amorphous HfO₂ sandwiched between TaN(001) electrodes with 4.8 additional O atoms/nm², interstitial N (1.6 Å into the amorphous HfO2 from the electrode's outer plane; nearest its centre are N at 0.0 Å, Ta at 1.9 Å and Ta at 2.0 Å) in a stack; PBEsol on r2SCAN geometries (remark: atoms' shifts narrowly missed their lab check; one small model of the interface; the stack has a lower, rebuilt form; includes a wider rearrangement of the stack); defect-induced initial-state Ta 4f core-level shift for one atom 1.9 Å from the defect center: -0.08 eV; defect-induced initial-state Ta 4f core-level shift for one atom 2.0 Å from the defect center: -0.89 eV; defect-induced initial-state Hf 4f core-level shift for one atom 2.1 Å from the defect center: -0.43 eV; defect-induced initial-state O 1s core-level shift for one atom 2.4 Å from the defect center: -0.12 eV; defect-induced initial-state O 1s binding-energy shift averaged over 2 atoms 2.5 Å from the defect center: -0.34 eV; defect-induced initial-state N 1s binding-energy shift for one atom 2.7 Å from the defect center (lower-valued of 2 site types at that distance): -1.24 eV
reaction Ni(CH2CHCH2)(Cp)* → Ni(CH2CHCH2)* + (Cp)* on Ni/Si-terminated NiSi(111) precovered with 4.3 I per nm², simulation cell of 1.16 nm² in the surface plane; RPBE//rev-vdW-DF2 (remark: the layer rearranges into a higher form than its reference, and a lower one may exist; any barrier to entering the layer is left out; DFT didn't follow the whole path); apparent activation energy relative to the gas-phase reactant: 1.82 eV
bare GaN(10-10), ordered monolayer of the sulfonic acid C10H5F17O3S (R-SO3H → RSO3* + H*, R = 1H,1H,2H,2H-perfluorodecyl, H* on a surface anion), 2.43 molecules per nm², 2 per cell; BEEF-vdW on rev-vdW-DF2 geometries (remark: this kind of calculation missed its lab check; such changes were mostly too negative); work function change upon coating (vacuum level shift, no band bending): 0.01 eV
gaseous GeH3(NHMe), name: (methylamino)germane; binary-encounter-Bethe (BEB) theory on G0W0 levels//ωB97X-D3(BJ) (remark: not checked against measurements); total EI cross section (70 eV): 10.4 Å²; total EI cross section (100 eV): 9.92 Å²; total EI cross section (200 eV): 7.65 Å²; total EI cross section (500 eV): 4.38 Å²; total EI cross section (1000 eV): 2.63 Å²
titanium (P6₃/mmc, No. 194), sulfur interstitial, p(S₂) = 1 bar, compound formation neglected; PBEsol on rescaled r2SCAN geometries (remark: not checked against measurements; beyond the dilute limit, so only a formal value); log₁₀ solubility of S (S/host atomic ratio) at 100 °C: 31.4; log₁₀ solubility of S (S/host atomic ratio) at 400 °C: 15.1; log₁₀ solubility of S (S/host atomic ratio) at 800 °C: 7.6
gaseous ReF4, name: rhenium tetrafluoride; G0W0@ωB97X-D3(BJ)//ωB97X-D3(BJ) (remark: not checked against measurements); binding energy of the occupied level numbered 1 from the HOMO, degenerate sets counted once: 11.1 eV; binding energy of the occupied level numbered 2 from the HOMO, degenerate sets counted once: 12.6 eV; binding energy of the occupied level numbered 3 from the HOMO, degenerate sets counted once: 14.7 eV; binding energy of the occupied level numbered 4 from the HOMO, degenerate sets counted once: 15.1 eV; binding energy of the occupied level numbered 5 from the HOMO, degenerate sets counted once: 15.4 eV; binding energy of the occupied level numbered 6 from the HOMO, degenerate sets counted once: 15.6 eV
beryllium grain-boundary diffusion along the CSL Σ5 (310)[001] symmetric tilt boundary in face-centred cubic rhodium; DFT (r2SCAN) (remark: this method missed its lab check); solute segregation energy from the preferred site in bulk rhodium (negative for binding): -0.90 eV
TiSi (Pnma), Br trapped at a vacancy of Ti; r2SCAN+rVV10 on rescaled r2SCAN geometries (remark: not checked against measurements; the lowest interstitial has a host atom off its site, which may take a high barrier to reach; in the undisturbed crystal it would dissolve less, bind to vacancies more strongly and perhaps move faster; the small cell strains the interstitial, raising its energy); common logarithm of the vacancy content per matrix atom that puts half of the Br in Br–vacancy complexes at 100 °C: -65.0; common logarithm of the vacancy content per matrix atom that puts half of the Br in Br–vacancy complexes at 400 °C: -36.0; common logarithm of the vacancy content per matrix atom that puts half of the Br in Br–vacancy complexes at 800 °C: -22.6
amorphous In-Zn mixed oxide with a molar In-to-Zn ratio of 1:1, Zn atom (bonded to 5 O; to 4 O without the defect; 3.02 Å from the defect) at an O vacancy (charge +2; the missing O was bonded to 2 In and 2 Zn; nearest metals In at 2.2 Å, Zn at 2.3 Å, Zn at 2.5 Å, In at 2.7 Å and Zn at 2.9 Å); DFT (r2SCAN) (remark: not checked against measurements; a learned potential made the glass; includes a lasting rearrangement of the glass; without the cell's charged background, about 0.2 eV higher per unit of positive charge; with the core hole its sign may differ); ΔEB(Zn 1s, initial state) with respect to the pristine-film Zn average: 0.13 eV; Zn 1s binding energy shift without final-state effects, relative to the same atom in the absence of the defect: 0.01 eV
zinc-blende carborundum, migration of the tantalum interstitial, path: the lowest for long-range travel, charge +4; DFT (PBEsol) (remark: not checked against measurements); migration energy barrier: 2.08 eV; migration volume (positive if pressure raises the barrier): 1.4 Å3; strain derivative of the migration barrier for biaxial strain in the (001) plane (tensile positive), minimum over orientations: -103 meV/%; strain derivative of the migration barrier for biaxial strain in the (001) plane (tensile positive), maximum over orientations: 30 meV/%; minimum strain derivative of the migration barrier over orientations, uniaxial stress along [110] (tensile strain positive): -67 meV/%; highest change in migration barrier per unit tensile strain over all orientations, uniaxial stress along [110]: 47 meV/%
monoclinic ZrO2 (P21/c), Ge on Zr's site next to interstitial O, charge +1, spin 1/2, about C1 symmetry, nucleus: O with 3 Zr at 2.05 to 2.15 Å, 2.98 Å from the atom with the most spin; hybrid DFT (HSE06); principal component of A(¹⁷O) with the smallest absolute value: -0.93 MHz; ¹⁷O HFC principal value Aii (second largest in magnitude): -1.27 MHz; ¹⁷O A-tensor eigenvalue of largest magnitude: -18.3 MHz; core-polarisation term of the isotropic ¹⁷O HFCC: 4.56 MHz
cubic diamond (Fd-3m) with 1.56% substitution of C by In (dopant density 2.8×10²¹ cm⁻³), periodic neutral impurities, r2SCAN lattice of the undoped host, spin-orbit coupling neglected; DFT (r2SCAN) (remark: not checked against measurements; the valence band edge is ill-defined); doping-induced shift of the lowest level of the split valence band edge (majority spin): -0.789 eV; spectral wt. (lowest VB-edge sublevel, maj. spin): 54 %; doping-induced shift of the second-lowest level of the split valence band edge (majority spin): 0.991 eV; 2nd-lowest Ev sublevel spectral weight (majority spin): 41 %
Ge(001)-(2×1):H, neutral N atom on Ge's site, 1.28 nm² slab cell; RPBE//r2SCAN+rVV10 (remark: r2SCAN+rVV10 missed its lab check; includes a rearrangement of the surface; may include the trapping of the dopant's carrier); ΔE_seg (L9 → L2), <0 favourable: -0.57 eV; third-layer segregation energy between the dimer rows, referenced to the ninth layer, negative if favourable: 0.37 eV; segregation energy from the ninth to the fourth atomic layer (between the dimer rows), negative if favourable: 0.26 eV
ordered Mg₀.₅Zn₀.₅Se (P4̄m2, No. 115), chlorine interstitial, ordered alloy; DD-RSH-CAM; distance between Cl and its nearest neighbor Mg in the -1 charge state: 2.35 Å
a 5-atom Sn cluster on bare TiC(100), lowest form found, unreacted with the surface; r2SCAN+rVV10 (remark: this method missed its lab check; a larger cell may hold a lower, longer shape); per-atom dissociation energy of the supported cluster into isolated adatoms: 0.97 eV; energy to remove one atom from the cluster as an isolated adatom: 0.84 eV; binding energy per atom relative to free atoms (positive = bound): 3.84 eV; fragmentation energy, N → 3 + 2 atoms, both fragments adsorbed: 0.95 eV
HfZrO4 (Pc), La on Zr's site next to W on Hf's site, polar orthorhombic phase, Hf and Zr in alternate (001) planes, charge 0, spin 1/2, about C1 symmetry, nucleus: W with 7 O at 1.85 to 2.28 Å, part of the defect and with the most spin; PBEsol on HSE06 geometries (remark: transition-metal guests' couplings missed their lab check; the orbital term is left out, and may be large; the isotropic part lacks core polarization); axial part b of the tungsten-183 hyperfine interaction (A∥ = a_iso + 2b): -33.6 MHz
tungstenite (tungsten(IV) sulfide) (P6₃/mmc, No. 194), carbon–carbon defect pair (C_{S}–C_{S}), 2H polytype, at the measured lattice, charge -1, D3h symmetry, local vibrational mode: the 2nd highest of 5, shared by the defect's C and C, 2-fold degenerate; DFT (PBEsol); harmonic wavenumber: 680 cm⁻¹
AlCl3 adsorbed on Al/Cu-terminated η2-CuAl(001) (axes b < c < a); rev-vdW-DF2; closest Al(ads)–Cu(surf) contact: 2.35 Å; shortest adsorbate-surface Al-Al bond length: 3.02 Å; closest Cl(ads)–Al(surf) contact: 2.38 Å; longest intra-adsorbate Al-Cl bond length: 2.33 Å
rock-salt MgO with 1 B in place of Mg and 1 Li in place of Mg in a 16 f.u. cell, most favorable arrangement found, cell and ions relaxed, space group Cm (No. 8), referred to pseudo-cubic axes a ≤ b ≤ c; r2SCAN+rVV10 (remark: this method missed its lab check); ω_soft (E ∥ a): 448 cm⁻¹; soft TO mode frequency for E ∥ b: 448 cm⁻¹; soft-mode frequency along the c axis: 399 cm⁻¹; proportion of the ionic dielectric response along a arising from the soft phonon: 0.12; soft-mode dielectric strength normalised to the sum over all polar phonons (E ∥ b): 0.12; soft-mode fraction of the ionic dielectric tensor component ε_ion,cc: 0.15
P substituting for Ru in amorphous Ru₈₀P₂₀, mean across local environments, one per site; PBEsol on r2SCAN geometries (remark: the same calculation in r2SCAN missed its lab check; a learned potential made the glass; some hops differ from the host atom's; sites were chosen for an easy hop of the host's atom); vacancy-hop activation energy relative to Ru self-diffusion (migration barrier difference minus binding energy): -0.30 eV
amorphous In-Ga-Zn oxide (In:Ga:Zn = 5:1:3), Zn atom (with a share of the trapped electrons; neighbours O at 1.95, 1.99 and 2.05 Å; nearest metal In at 2.54 Å; 4.71 Å from the defect) at interstitial H (charge -1; as a hydroxyl; nearest metals Zn at 2.3 Å, In at 2.6 Å, Ga at 2.8 Å, In at 2.9 Å and Zn at 3.0 Å); r2SCAN ΔSCF (remark: not checked against measurements; a learned potential made the glass; it may ionize in a larger cell; metals trap two of the electrons, and in HSE06 such forms are almost never as stable as charge +1; without the cell's charged background, about 0.2 eV higher per unit of positive charge); core-electron binding energy shift ΔCEBE of Zn 2p from the Zn mean in the defect-free film: -0.07 eV
the aqueous cleavage of the Ti-O bond of Ti(OSiH3)2(OH)-OSiH3 (a cluster model of a silicate of Ti) by H3PO4, 3 further explicit waters, etchant at 1 mol/L, an alternative to the lowest path found, a path on which the metal first binds the new group; LC-ωPBE-D3(BJ)/SMD//B3LYP-D4 (remark: this method missed its lab check; rough, as a constrained structure stands in for a saddle; the metal has fewer neighbors than in many solids, so may react far more easily than its film; the metal may hold too few waters; ωB97M-V's barriers on metals are below measured ones; forms with a further bridge, which can be much lower, were left out); Gibbs free energy barrier at 25 °C (largest rise from the reactants or any preceding minimum): 43.5 kJ mol⁻¹
wurtzite-phase Al₀.₆₇Sc₀.₃₃N(0001) layer between two platinum (111) contacts held at the same potential, 8 cation planes thick, ordered alloy with zigzag chains of the rarer cation, fcc Pt strained to fit the film, abrupt single-domain model, polarized from bottom to top, with one added N atom in the layer of cation plane 7 from the bottom, one per 55 Å², neutral cell, planes counted from the interface that the polarization points away from; r2SCAN+rVV10 (remark: not checked against measurements); layer-averaged cation Bader charge (cation layer 1): 2.23 e; layer-averaged cation Bader charge (cation layer 2): 2.23 e; layer-averaged cation Bader charge (cation layer 3): 2.23 e; layer-averaged cation Bader charge (cation layer 4): 2.23 e; layer-averaged cation Bader charge (cation layer 5): 2.23 e; layer-averaged cation Bader charge (cation layer 6): 2.23 e
bare β-Ga2O3(010), band of the antisymmetric C-H stretch of CH3 bonded to N (mixed with the C-H stretch of CH3 bonded to Si; the lower in wavenumber of 2 such; 2 modes per cell) at the reacting site after the step SiMe3(NMe2) → SiMe3* + NMe2*, 1.4 nm² cell; rev-vdW-DF2 (remark: the product may have lower forms); average length of the bonds undergoing the stretching vibration: 1.102 Å
amorphous 2:3:1 indium-gallium-zinc oxide, Ga atom (with a share of the trapped electrons; neighbours O at 1.85, 1.90 and 1.93 Å; nearest metal Ga at 2.44 Å; 1.69 Å from the defect) at an O vacancy (charge 0; the missing O was bonded to 1 In and 2 Ga; nearest metals Ga at 1.7 Å, Ga at 1.8 Å, In at 2.6 Å, In at 3.2 Å and Zn at 3.5 Å); r2SCAN ΔSCF (remark: not checked against measurements; a learned potential made the glass); core-electron binding energy shift ΔCEBE of Ga 2p from the Ga mean in the defect-free film: -0.11 eV
gas-phase reaction [BMe2(OAc)]2 → 2 BMe2(OAc); a collision-limit estimate on r2SCAN-D4//PBE0-D3(BJ) (remark: not checked against measurements); log10(k∞,max/s⁻¹) at 200 °C: 12.9
Nb2N (P-31m), K migration by the vacancy mechanism, on Nb's site, paired with a vacancy of Nb; optB86b-vdW on r2SCAN geometries (remark: not checked against measurements; activation energies built on it missed their lab check); Em in the (001) plane: 4.49 eV; upper limit on the migration energy for diffusion in all three dimensions: 4.68 eV; maximum saddle-point energy of the dopant-moving jumps, with the lowest dopant–vacancy pair as zero: 3.90 eV
single Cu adatom on Al(111) with 0.25 ML Sn substituted into the top layer; transition-state theory on RPBE with r2SCAN+rVV10's prefactor (remark: not checked against measurements; the adatom is metastable, as it's lower once it enters or rearranges the surface; the added element's arrangement is assumed); site-to-site jump frequency per path along the easiest direction at 25 °C: 3600 s⁻¹; site-to-site jump frequency per path along the easiest direction at 100 °C: 230000 s⁻¹; site-to-site jump frequency per path along the easiest direction at 250 °C: 2.7e+07 s⁻¹; site-to-site jump frequency per path along the easiest direction at 400 °C: 3.8e+08 s⁻¹
Ta in place of one Ru atom 2.3 Å below the Ru(10-11) surface; BEEF-vdW on rescaled rev-vdW-DF2 geometries (remark: the same calculation in rev-vdW-DF2 missed its lab check on pure metals); E_sub (Ta replacing Ru, solid Ta and Ru as references): -1.07 eV; E_seg (vs. equivalent site 4.4 Å deep, negative when this site is preferred): -0.27 eV
ferroelectric o-phase (Pca21) HfO₂ (001) layer between two grounded W (110) contacts, 8 cation planes thick, bcc W strained to fit the film, abrupt single-domain model, polarization counted from cubic fluorite, polarized from bottom to top, with one O moved from the film's outermost layer into the electrode at the top interface, one per 79 Å², neutral cell; r2SCAN+rVV10 (remark: not checked against measurements); Bader electron transfer ΔN (defect → bottom-electrode atoms): -0.03; ΔNe (Bader, defect to top electrode's own atoms): -0.40; Bader atomic charge of the relocated O: -1.18 e; depth of the relocated O measured from the electrode's first metal plane into the electrode: 1.18 Å
Ge(100)-(2×1):Br with one Br per dimer atom, etch step (*Ge)GeBr3 + Cl2(g) → *GeCl + GeBr3Cl(g) (Cl2 breaking the last Ge-Ge back bond; once the site has reacted with 2 Br2), periodic slab with a lateral area of 1.28 nm²; r2SCAN+rVV10 (remark: includes the strain of a crowded layer; its k-points omit Γ, so the gap may be too wide; may include the relief of strain in an etched pit); calculated thin-slab band gap including surface states after the reaction step and removal of any gaseous product: 1.37 eV
the reaction MoO2Br2* → MoO2Br* + Br* on Si-terminated Mo3Si(110) precovered with 7.4 Br per nm², 1.35 nm² cell; RPBE//rev-vdW-DF2 (remark: only an estimate, as no saddle converged); apparent activation energy relative to the gas-phase reactant: 3.86 eV